Computed values

crystal  symmetry  theory  formation energy from the elements [eV/atom]
RbCrF5  Pmc21  r2SCAN+U  -2.88
ordered CdTe0.5Se0.5  P-4m2  HSEsol  -0.62